DFT results

Within DFT-HSE06, a Si dangling bond (backed by three N) near the interface of SiO2 on Si3N4 (model 2) (z = 2.3 Å into amorphous Si₃N₄, with z = 0 at interface 1) (remark: one site in one model; this method missed its lab check) is found to have a transition level above valence band of amorphous Si3N4 (+1/0) of 1.39 eV and a transition level above valence band of amorphous Si3N4 (0/-1) of 2.69 eV.